According to RPBE on r²SCAN+rVV10 geometries, Na (single atom) / free-standing pristine 1L 1H-MoS2 (remark: the same calculation in r2SCAN+rVV10 missed its lab check) has an adsorption energy at the most stable site, relative to the isolated atom (positive = bound) of 0.87 eV and an energy at the top of the pass-through barrier, relative to the atom far from the sheet of 7.28 eV.
According to rev-vdW-DF2, RuP3 in P-1 (remark: not checked against measurements) has a ΔEf (from solid Ru and black phosphorus) of -0.54 eV per atom.
At the HSE06 on r²SCAN geometries level, a Zn atom (neighbours O at 1.95, 1.95, 1.96 and 1.97 Å; H at 1.94 Å; nearest metal Ga at 3.07 Å; 1.94 Å from the defect) at interstitial H (charge 0; as H on metal; nearest metals Zn at 1.9 Å, Ga at 2.7 Å, Ga at 3.0 Å, Ga at 3.2 Å and Zn at 3.4 Å) in a-InGaZnO (In:Ga:Zn = 1:2:1) (remark: a learned potential made the glass; the structure isn't a minimum in HSE06; this form is never the stable one in HSE06) shows a s-projected atomic spin population (PAW sphere) of -0.008 electrons, a p contribution to the atom's net spin in its projector augmented-wave (PAW) sphere of -0.002 electrons and a d contribution to the atomic spin moment inside the PAW sphere of 0.036 electrons.
According to r2SCAN, an O atom (bonded to 1 In, 1 Ga and 2 Zn; to 2 In, 1 Ga and 2 Zn without the defect; 3.16 Å from the defect) at an O vacancy (charge 0; the missing O was bonded to 2 In, 1 Ga and 1 Zn; nearest metals In at 2.0 Å, In at 2.1 Å, Ga at 2.4 Å, Zn at 2.4 Å and In at 3.2 Å) in amorphous InGaZnO4 (remark: not checked against measurements; a learned potential made the glass; with the core hole its sign may differ) has an initial-state O 1s core-level binding energy shift relative to the O average in the defect-free film of -0.46 eV and an initial-state contribution to the O 1s binding energy shift, referenced to the same atom with no defect present of -0.20 eV.
According to transition-state theory on rev-vdW-DF2//r²SCAN+rVV10, the reaction OH* + FC6H4NH2 → C6H5FN* + H2O on a-Al2O3 with a surface OH coverage of 7.2 per nm² (1.11 nm² cell, gas at 10 Pa) (remark: not checked against measurements; one patch of a glass that a learned potential made; the slab has a lower form) has an Arrhenius desorption energy E_des of the gaseous product, T = 250 °C of 0.34 eV and a decadic logarithm of the rate constant for release of the gaseous product from the surface in s⁻¹ at 250 °C of 12.2.
At the PBEsol on r²SCAN+rVV10 geometries level, an antipolar Pbca Hf0.5Zr0.5O2 (100) slab in vacuum (6 cation layers) (indexed on a 10.0 × 5.2 × 5.1 Å cell, Hf and Zr in alternate planes, with 2 × (O replaced by NH) on each face per 27 Å² cell) (remark: not checked against measurements; sensitive to the arrangement of H) shows an abs(E_vac(top face) − E_vac(bottom face)) of 0.00 eV.
At the ωB97M-V/C-PCM//B3LYP-D4 level, the aqueous cleavage of the Zn-O bond of Zn(OH)(H2O)2-OSn(OH)3 (a cluster model of an oxide of In, Ga, Zn or Sn, such as IGZO or ITO) by water (3 further explicit waters, in pure water, hydrolysis) (remark: this method missed its lab check; includes the metal's uptake of water; the metal may hold too few waters; forms with a further bridge, which can be much lower, were left out) shows a Gibbs free energy of association of the separated reactants into the reactant complex at 25 °C of -77.5 kJ mol⁻¹, a relative Gibbs free energy of the Zn–O cleavage TS at 25 °C (separated reactants = 0) of -52.0 kJ mol⁻¹ and a product-complex free energy at 25 °C, referenced to the free reactants of -63.4 kJ mol⁻¹.
At the rev-vdW-DF2//r²SCAN+rVV10 level, the reaction HI(g) → I(surface) + 1/2 H2(g) on I/Ir(111) with 3.9 I atoms nm⁻² adsorbed on the originally clean surface (0.76 nm² cell) (remark: r2SCAN+rVV10 missed its lab check) shows a ΔEr averaged over coverage from 0 to this value of -1.86 eV.
At the HSE06 level, the Vac(O)–Vac(Si) center in alpha-quartz silica in P3221 (charge +1, spin 1/2, about C1 symmetry, nucleus: O with 2 Si at 1.58 to 1.62 Å, 2.39 Å from the atom with the most spin) (remark: this charge is never the stable one) shows a l = 1 component of the spin population in the atom's PAW sphere of 0.035 electrons.
According to ωB97X-D3(BJ), gaseous GeFI (name: fluoroiodogermylene) has a Hirshfeld charge of the germanium atom of 0.39 e, a Hirshfeld charge of the fluorine atom of -0.25 e and a Hirshfeld charge of the iodine atom of -0.14 e.
According to LC-ωPBE-D3(BJ)/SMD//B3LYP-D4 with no outer waters, the aqueous conversion of [SiO(C2H5O2)(OH)2]⁻ (tetrahedral, singlet, ligand bound by 1 alcohol O, protonated at alcohol O) to [Si(C2H4O2)(OH)3]⁻ (trigonal bipyramidal, singlet, ligand bound by 2 alcohol O) (balanced by liquid water; ligand, in any protonation state: ethylene glycol) (remark: not checked against measurements) has a standard ΔG at 25 °C of -2.1 kJ mol⁻¹.
At the HISS level, an O vacancy with 2 La in place of 2 Hf beside it near the interface of monoclinic HfO2(001) on amorphous SiO2 (0.7 Å into the monoclinic HfO2 from interface 1) (remark: one site in one model; shallow levels aren't counted) shows a stable charge state with the Fermi level at the VBM of monoclinic HfO2 of 2 e and a defect charge state favoured when the Fermi level sits at the conduction-band minimum of m-HfO2 of -2 e.
According to transition-state theory on ωB97M(2)//PBE0-D3(BJ), the gas-phase reaction ZnMe(NHEt) → ZnMe(NH2) + C2H4 (remark: not checked against measurements) has a base-10 logarithm of the high-pressure limiting rate constant (in s⁻¹) at 200 °C of -16.6, a base-10 logarithm of the high-pressure limiting rate constant (in s⁻¹) at 300 °C of -11.3 and a base-10 logarithm of the high-pressure limiting rate constant (in s⁻¹) at 400 °C of -7.6.
According to HSE06 on r²SCAN+rVV10 geometries, Pca2_1 HfO2:(Gd,Sc) with 6.25% Gd and 6.25% Sc on the cation sublattice and 3.12% charge-compensating V_O on the O sublattice (stress-free, one quasi-random Hf28Gd2Sc2O62 cell, uniform polarization reversal through the tetragonal structure) (remark: 4f levels left out) has a calculated bandgap (at the transition state) of 5.64 eV.
At the ωB97X-D3(BJ) level, gaseous Si(iPr)Cl2 (name: dichloro(isopropyl)silicon) shows a silicon–carbon distance (centre to ligand) of 1.883 Å, a silicon–chlorine distance (centre to ligand) of 2.059 Å, a θ(C–Si–Cl) of 109 deg and an angle Cl-Si-Cl of 108 deg.
According to r²SCAN+rVV10, InCl3 adsorbed on Si(100)-(2×1), with one H on each dimer atom (coverage 0.85 per nm², intact) (remark: not checked against measurements; counts from the monomer, though the vapour can be largely dimers; at best metastable, as a reacted form is lower in r2SCAN+rVV10) has an adsorption energy (negative if bound) of -0.72 eV.
At the HSE06 + Boltzmann transport with a constant mean free path level, orthorhombic dinickel germanide (r2SCAN structure, axes b < a < c) (remark: not checked against measurements) shows a transverse ordinary magnetoresistance Δρ/ρ0 (three-axis mean, B × mean free path = 100 T·nm) of 1.2 %, a transverse ordinary magnetoresistance Δρ/ρ0 (three-axis mean, B × mean free path = 1000 T·nm) of 25 %, a longitudinal orbital MR (three-axis average, field × mean free path = 100 T nm) of 0.73 % and a longitudinal orbital MR (three-axis average, field × mean free path = 1000 T nm) of 15 %.
At the HSE06 on r²SCAN geometries level, an O atom (bonded to 2 In and 2 Zn; 3.21 Å from the defect) at an O vacancy holding one H (charge -1; as H on metal; the missing O was bonded to 3 In and 1 Zn; nearest metals In at 1.9 Å, Zn at 2.3 Å, In at 2.3 Å, In at 2.5 Å and In at 3.7 Å) in a-InGaZnO (In:Ga:Zn = 5:1:3) (remark: such values missed their lab check; a learned potential made the glass; it may ionize in a larger cell; metals trap two of the electrons, and in HSE06 such forms are almost never as stable as charge +1) shows a ¹⁷O quadrupolar coupling constant C_Q of 2.57 MHz.
At the optB88-vdW//r²SCAN+rVV10 level, the reaction Ru(chd)(CO)3 → Ru(CO)3* + chd* (with further changes of bonds; Ru(chd)(CO)3 = tricarbonyl(1,3-cyclohexadiene)ruthenium) on clean (001) surface of C54-TiSi2 (1.57 nm² cell) (remark: r2SCAN+rVV10 missed its lab check on barriers; a lower path may exist; other bonds change too; the slab has a lower form) shows a transition-state energy relative to the separated reactants of -2.30 eV.
According to LC-ωPBE-D3(BJ)/SMD//B3LYP-D4, HBr-mediated In–As bond scission in the InAs model cluster InCl2(H2O)-AsH2 in water (3 further explicit waters, etchant at 1 mol/L, its parts already together, a path on which the metal first binds the new group) (remark: this method missed its lab check; includes the metal's uptake of water; the metal may hold too few waters) has a product-complex free energy at 25 °C, referenced to the free reactants of -14.6 kJ mol⁻¹.
At the RPBE + defect scattering theory level, V on W's site in W in Im-3m (remark: spin-orbit coupling would change it) shows a specific residual resistivity (dilute limit) of 0.159 μΩ cm per at.%.
At the detailed balance with unit sticking on rev-vdW-DF2 level, Rh(CH2CHCH2)3/Rh(111) (remark: this method missed its lab check on binding energies) shows a log10 of the desorption rate constant in s⁻¹ at 200 °C of 4.0, a log10 of the desorption rate constant in s⁻¹ at 300 °C of 6.3 and a log10 of the desorption rate constant in s⁻¹ at 400 °C of 7.9.
According to r2SCAN, H migration by the interstitial mechanism in anatase TiO2 in I41/amd (path: the lowest for long-range travel within one plane, charge +1) (remark: a rival form or path lies close; not checked against measurements) has a ΔP_min, lowest principal value of the transition-state elastic dipole tensor less the orientational average of the ground-state one (P > 0 for expansion) of 0.3 eV, an intermediate principal value of the saddle-point elastic dipole tensor relative to the orientation-averaged ground state (positive = expansive) of 0.3 eV and a highest principal value of the activation elastic dipole tensor (saddle point minus orientation-averaged ground state, positive for expansion) of 3.4 eV.
According to B2GP-PLYP-D3(BJ)//ωB97X-D3(BJ), the gas-phase dissociative ionization e⁻ + GaMe2(hfac) → GaMe(hfac)⁺ + CH3 + 2 e⁻ (hfac: hexafluoroacetylacetonato) (remark: not checked against measurements) has an Eth (thermochemical, 0 K) of 9.63 eV.
At the rev-vdW-DF2 level, Pt substituting for one Rh atom at a depth of 2.3 Å in Al/Rh-terminated RhAl(110) shows a h_Pt above the clean-surface top atomic plane of -2.25 Å, a Pt displacement from the ideal lattice site of 0.01 Å, a nearest Pt–Al separation of 2.58 Å, a nearest Pt–Rh separation of 2.94 Å, a q_Bader(Pt) of -1.97 e and a maximum relaxation distance of any host atom of 0.09 Å.
According to rev-vdW-DF2 on r²SCAN+rVV10 geometries, the reaction Si-O + HCl → Si-Cl + H-O of one molecule with one Si-O bond in Si22C22O33H66 supercell representing low-k OSG (SiCOH) with one terminal methyl per Si (at one 1.64 Å bond picked for a low transition state, with the attacked Si bonded to O at 1.61, O at 1.64, O at 1.64 and C at 1.84 Å, and the leaving O to 2 Si at an angle of 127° to the bond) (remark: not checked against measurements; the glass is a bond-switching model) has a pre-reaction complex (PRC) formation energy from the free gas molecule and the empty glass host of -0.49 eV.
According to transition-state theory with Eckart tunneling on PBE0-D3(BJ)//ωB97X-D3(BJ), the gas-phase protolysis Rh(C2H4)2Cp + CH3OH → Rh(C2H4)2(CH3O) + CpH (remark: the same calculation in ωB97M-V missed its lab check on rates) has a log10 k_HPL at 100 °C (k in cm³/molecule/s) of -32.8, a log10 k_HPL at 200 °C (k in cm³/molecule/s) of -29.0, a log10 k_HPL at 300 °C (k in cm³/molecule/s) of -26.5 and a log10 k_HPL at 400 °C (k in cm³/molecule/s) of -24.8.
At the HSE06 level, an O vacancy with extra NH, near the a-HfO2/a-InGaZn4O7 interface (0.6 Å into the amorphous InGaZn4O7 from interface 1) (remark: one site in one model; shallow levels aren't counted; the passivant doesn't stay bonded at the defect; includes a wider rearrangement of the stack) shows a stable defect charge at EF − EV = 0, with EV that of a-InGaZn4O7 of 4 e and an equilibrium charge state at EF = EC in a-InGaZn4O7 of 0.00 e.
According to r²SCAN+rVV10 on rev-vdW-DF2 geometries, an ordered monolayer of the thiol C4H10S (R-SH → RS* + ½ H2, R = butyl) on clean Co(0001) (4.76 molecules per nm², 1 per cell) (remark: not checked against measurements; uncertain by about 0.2 μB) has a FM slab spin moment difference, coated minus uncoated of 0.0 μB per molecule.
At the CCSD(T)//ωB97X-D3(BJ) level, gas-phase H2 activation by MoCl4 through oxidative addition to yield MoH2Cl4 (remark: the same calculation in ωB97M-V missed its lab check on transition metals' reaction enthalpies) shows a ΔrH(298 K) of 133.8 kJ mol⁻¹.
At the r²SCAN + Kubo-Greenwood on PBEsol geometries level, randomly located copper vacancy defects (V_Cu) in copper dialuminide (CuAl2) in I4/mcm (6.2 per 100 lattice sites, or 19% of the Cu sites, atoms at rest, averaged over directions) (remark: not checked against measurements) shows a residual electrical resistivity of 11.2 μΩ cm and a residual electrical resistivity normalized by defect concentration of 1.8 μΩ cm per % of sites.
According to PBE0-D3(BJ), the gas-phase reaction Mo(CH2CHCH2)Cp(CO)2 → Mo(CH2CHCH2)(CO)2 + Cp (remark: not checked against measurements; a ground state's spin is unsure) has a ΔrH(298 K) of 466.2 kJ mol⁻¹ and an entropy change on reaction at a temperature of 298 K and a pressure of 1 bar of 227 J/(mol K).